DFT results

Cr3Pd in Pm-3n / r2SCAN meta-GGA / formation energy: 0.48 eV per atom
CaLa2ZrO6 in R-3 / r2SCAN meta-GGA / formation energy: -3.68 eV per atom
calcium scandium oxide (Ca3Sc2O6) in I4/mmm / HSE06 hybrid DFT / formation energy: -3.21 eV per atom
potassium nickel phosphide (K4NiP2) in R-3m / PET-OMat-S (machine-learned potential) (remark: not the ground state) / formation energy: -0.27 eV per atom
Pb3Zn2Se2Te3 in Imm2 / r2SCAN meta-GGA / formation energy: -0.41 eV per atom
Ba2BiSbO6 in C2/m / DFT-LDA (remark: doubtful: it includes the strain energy of another functional's geometry) / formation energy: -2.37 eV per atom
ordered Sc0.6In0.2Ga0.2N in Imm2 / DFT (PBEsol) / formation energy: -1.20 eV per atom
Sc3Se2S2 in C2/m / DFT (PBEsol) / formation energy: -1.84 eV per atom
iron copper silicide (FeCuSi) in Cmcm / HSE06 hybrid DFT (remark: doubtful: it includes the strain energy of another functional's geometry) / formation energy: 0.04 eV per atom
lanthanum rhenium boride (LaRe2B2) in I4/mmm / RPA@r2SCAN / formation energy: -0.14 eV per atom
ordered Sn0.25Ge0.75 in P3m1 / DFT (PBEsol) / formation energy: 0.08 eV per atom
Cd3PbS2Te2 in Pm / MACE-MPA-0 (machine-learned potential) / formation energy: -0.41 eV per atom
La-Cu compound LaCu5 in F-43m / vdW-DF-cx / formation energy: -0.11 eV per atom; vs experiment: LaCu5 (P6/mmm): formation enthalpy = -75.7 kJ/mol (298 K)
InAl3NAs3 in Pmm2 / HSE06 hybrid DFT / formation energy: -0.49 eV per atom
Ca-Au-Pb compound Ca5Au4Pb in P4/mmm / r2SCAN meta-GGA / formation energy: -0.80 eV per atom
MgCd5S2Te4 in P3m1 / DFT (PBEsol) / formation energy: -0.51 eV per atom
cesium palladium nickel hydride (Cs2PdNiH6) in P-3m1 / HSE06 hybrid DFT / formation energy: -0.24 eV per atom
Hf2N2Se in P6_3/mmc / r2SCAN meta-GGA / formation energy: -1.97 eV per atom
TaVCN in R-3m / DFT (PBEsol) / formation energy: -0.86 eV per atom
copper zinc lead sulfide (Cu2ZnPbS4) in P-42m / PET-OMAD-S (machine-learned potential) / formation energy: -0.38 eV per atom
Hg3Zn5S6Te2 in P3m1 / MACE-MPA-0 (machine-learned potential) / formation energy: -0.44 eV per atom
K2ScAlF4Cl4 in I4/mmm / r2SCAN meta-GGA / formation energy: -3.04 eV per atom
Ba2Cu2AsSbF2 in P4mm / PET-MAD-S 1.6 (machine-learned potential) (remark: doubtful: it relaxed to a cell whose proportions differ from the given one's by over 8%) / formation energy: -1.92 eV per atom
TiMnAu4Zn2 in P4/mmm / r2SCAN meta-GGA / formation energy: -0.32 eV per atom